DFT results

When the reaction Hf(NMe2)4 → Hf(NMe2)3* + NMe2* (Hf(NMe2)4 = tetrakis(dimethylamido)hafnium) at a full inhibitor layer of chlorotrimethylsilane (bound by SiMe3Cl → SiC3H8Cl* + ½ H2; 1.9 per nm²) on bare ruthenium(0001) (1.57 nm² cell, gas at 10 Pa) is calculated with transition-state theory on rev-vdW-DF2//r2SCAN+rVV10 (remark: not checked against measurements; an unconfirmed saddle; other bonds change too; the inhibitors move aside, over an unknown barrier; the product can fall back, so it assumes a further step that takes 1 s; with estimated vibrations), the log10 of the net rate per site in s⁻¹, ignoring competing reactions (150 °C) is 2.0, the log10 of the net rate per site in s⁻¹, ignoring competing reactions (250 °C) is -2.2 and the log10 of the net rate per site in s⁻¹, ignoring competing reactions (350 °C) is -5.0.